DFT results

Compound & Space group & Theory & Result \\
\hline
Nb2Ru4Zn3 & P-3m1 & r²SCAN & imaginary part of the interband dielectric function at 3 eV 27; imaginary part of the interband dielectric function at 5 eV 10 \\
Y4PtSe2S & P2/m & r²SCAN & V/N 24 A^3/atom \\
orthorhombic Y$_{2}$Co$_{3}$Al$_{9}$ & Cmcm & r²SCAN & principal component of the electric field gradient at the yttrium site -1.50 ×10²¹ V/m²; η$_{Q}$(Y) 0.91 \\
V4Fe3Ru2 & P-3m1 & r²SCAN & C$_{11}$ 331 GPa; C$_{12}$ 139 GPa; C$_{13}$ 129 GPa; C$_{33}$ 329 GPa; C$_{44}$ 79.6 GPa; C$_{14}$ -9.2 GPa \\